Computed values

Ta in P42/mnm, interstitial B, most stable site, B next to 7 Ta, B taken from B2H6 with release of H2 by RPBE on rescaled r2SCAN geometries (remark: the same calculation in r2SCAN missed its lab check on heats of solution) -> solution energy without ZPE correction -0.23 eV, ZPE-corrected solution energy (ZPE from r2SCAN) -0.56 eV
GaN, vacancy–Mn complex (Vac_{N}–Mn_{Ga}), total spin moment of 4 μB in the +3 charge state and 3 μB in the +2 charge state by r2SCAN (remark: the spin is unsure; one charge would lose its carrier to a band; such barriers missed their lab check, and real ones can be far lower) -> hole capture barrier E_b (classical, CCD, initial charge state q = +2) 0.32 eV